First-principles data

Within LC-ωPBE-D3(BJ)/SMD//B3LYP-D4, Ge-O bond breaking by H3PO4(aq) in GeO2 modeled as a GeCl(OH)2-OGeH3 cluster (with 3 extra explicit water molecules and 1 M etchant, via an associative route) (remark: this method missed its lab check) is found to have a Gibbs energy of the first intermediate relative to the separated reactants (adduct, 25 °C) of 5.7 kJ/mol.
Within ωB97M-V/C-PCM//B3LYP-D4, the H2O2/NH3(aq) oxidation of SiF3-H (Si-H bond) (3 extra explicit H2O, preassociated etchant at 1 mol/L, multistep oxidation) (remark: this method missed its lab check) is found to have a Gibbs energy of the first intermediate relative to the separated reactants (adduct, 25 °C) of -14.0 kJ/mol, a Gibbs energy of the second transition state relative to the separated reactants (Si-O forms, 25 °C) of -1.8 kJ/mol, a Gibbs energy of the second intermediate relative to the separated reactants (adduct, 25 °C) of -5.6 kJ/mol and a Gibbs energy of the product complex relative to the separated reactants (25 °C) of -479.5 kJ/mol.